the reaction Ru(dmpd)2(g) + 14 HCOOH(g) → Ru(s) + 28 CO(g) + 25 H2(g), dmpd: 2,4-dimethylpentadienyl / ωB97M-V with measured sublimation enthalpies (remark: this method missed its lab check) / reaction enthalpy at 298 K: 22.42 eV
Mn + Rh system (two neutral atoms in free space), state: lowest found, energy reference: free atoms / scalar-relativistic Hartree-Fock (remark: not checked against measurements) / interaction energy (0.6 Å apart): 1003.0 eV / interaction energy (0.7 Å apart): 544.8 eV / interaction energy (0.8 Å apart): 309.7 eV / interaction energy (0.9 Å apart): 184.3 eV / interaction energy (1 Å apart): 113.7 eV / interaction energy (1.1 Å apart): 71.52 eV
first transition state for cleavage of the Si-N bond in the silicon nitride cluster model SiF3-NHSi(OH)3 by aqueous HF2⁻, 3 further explicit waters, etchant at 1 mol/L, associative path; at this point: Si-F forms and H transfer / B3LYP-D4/C-PCM (remark: the vibrations don't confirm a saddle) / Si-N distance (bond to the leaving group): 1.662 Å / magnitude of the imaginary frequency: 24 cm-1 / Si-F distance (forming bond): 3.391 Å / angle between the forming bond and the bond to the leaving group: 56 degrees
D022-TiGa3 / r2SCAN + Boltzmann transport (remark: this method missed its lab check) / phonon-limited resistivity at 673 K (along a): 27.7 μΩ cm / phonon-limited resistivity at 673 K (along c): 30.6 μΩ cm / phonon-limited resistivity at 673 K (averaged over directions): 28.6 μΩ cm
amorphous 1:2:1 indium-gallium-zinc oxide, Ga atom (neighbours O at 1.81, 1.84, 1.85 and 1.87 Å; nearest metal Zn at 3.07 Å; 2.66 Å from the defect) at interstitial H (charge 0; as H on metal; nearest metals Ga at 1.7 Å, Ga at 2.7 Å, In at 2.9 Å, Ga at 3.0 Å and Ga at 3.1 Å) / r2SCAN (remark: a learned potential made the glass; this form is never the stable one in HSE06) / net s spin on the atom (in its PAW sphere): -0.002 electrons / net p spin on the atom (in its PAW sphere): -0.003 electrons / net d spin on the atom (in its PAW sphere): 0.001 electrons
α-cristobalite SiO2(101) surface with 4.9 NH2 groups per nm², aniline adsorbed, at a gas pressure of 10 Pa, in a 1.63 nm² simulation cell / transition-state theory on optB88-vdW//r2SCAN+rVV10 (remark: not checked against measurements; the slab has a lower form; the surface is metastable, as it has a lower form) / log10 of the equilibrium fractional coverage by the intact molecule, ignoring reactions (250 °C): -5.8
amorphous 1:1:4 indium-gallium-zinc oxide, O atom (neighbours Ga at 1.84 Å (which has 3 O), Zn at 1.96 Å (4 O), In at 2.07 Å (6 O); 3.0 Å from the defect) at an O vacancy (charge 0; the missing O was bonded to 1 Ga and 2 Zn; nearest metals Zn at 1.5 Å, Ga at 1.6 Å, Zn at 1.8 Å, Zn at 3.4 Å and In at 3.6 Å), 1 eV smearing, energy calibration from the experimental ZnO peak position / LAK with a full core hole on r2SCAN geometries (remark: not checked against measurements; a learned potential made the glass) / peak cross-section of the O K-edge absorption (1st of 3 peaks): 0.73 Mb / peak cross-section of the O K-edge absorption (2nd of 3 peaks): 0.84 Mb / peak cross-section of the O K-edge absorption (3rd of 3 peaks): 0.44 Mb
fluorinated α-Al2O3(1-102), with 8.2 terminal F and 8.2 bridging F per nm², recoil ejection of F from the surface, kick along the outward normal to the F atom, which has 1 F-Al bond to the surface and lies 0.01 Å below the highest atom, 1.22 nm² cell at 0 K / PBEsol on r2SCAN geometries (remark: not checked against measurements) / frozen-atom removal energy (to take neutral F far away with every atom frozen): 7.15 eV
polar orthorhombic (Pca21) HfO2 with Ta on 12.5% of the cation sites and compensating vacancies on 3.12% of the cation sites, stress-free, one quasi-random Hf27Ta4O64 cell / HSE06 (remark: not checked against measurements) / Hill bulk modulus: 196 GPa / Hill shear modulus: 110 GPa
V_O defect in the interface region of a-HfO2 on a-In3GaZn2O8, 6.0 Å into the amorphous HfO2 from interface 2, total charge +2, reaction: H in the O vacancy + H on a nearby anion → the vacancy + H2 / r2SCAN + transition-state theory with a kT/h prefactor (remark: one path at one site in one model; not checked against measurements) / log10 of the zero-point-corrected forward rate per second (at 125 °C): -7.8 / log10 of the zero-point-corrected forward rate per second (at 400 °C): 0.9 / log10 of the zero-point-corrected reverse rate per second (at 125 °C): 7.5 / log10 of the zero-point-corrected reverse rate per second (at 400 °C): 10.0
amorphous In-Ga oxide (In:Ga = 1:1), O atom (bonded to 4 In; 3.78 Å from the defect) at interstitial H (charge -1; as a hydroxyl; nearest metals Ga at 2.3 Å, In at 2.5 Å, In at 2.8 Å, In at 3.1 Å and In at 3.4 Å) / HSE06 on r2SCAN geometries (remark: such values missed their lab check; a learned potential made the glass; metals trap two of the electrons, and in HSE06 such forms are almost never as stable as charge +1; includes a lasting rearrangement of the glass) / quadrupole coupling C_Q of ¹⁷O: -2.32 MHz
amorphous In-Ga-Zn oxide (In:Ga:Zn = 5:1:3), In atom (neighbours O at 2.09, 2.18, 2.27, 2.28 and 2.40 Å; H at 1.78 Å; nearest metal Zn at 2.92 Å; 1.78 Å from the defect) at interstitial H (charge -1; as H on metal; nearest metals In at 1.8 Å, Zn at 1.9 Å, In at 2.7 Å, Zn at 2.8 Å and Zn at 3.6 Å) / r2SCAN ΔSCF (remark: not checked against measurements; a learned potential made the glass; usually not the lowest form at this charge; without the cell's charged background, about 0.2 eV higher per unit of positive charge) / core-level In 3d binding-energy shift (relative to its element's mean in the defect-free film): -0.49 eV